SiMe3(NHSiMe3) adsorbed on TiN(111), with a full layer of O in the places of the next N, molecular adsorption, coverage 0.68 nm⁻² by vdW-DF2 (remark: an idealized termination; a bond of the surface opens) -> min. d(N–Ti), adsorbate N to surface Ti 2.21 Å